Computed values

amorphous Si67Sr24Al9 oxide by r2SCAN meta-GGA (remark: a learned potential made the glass) → energy of formation (E_form) -3.041 eV/atom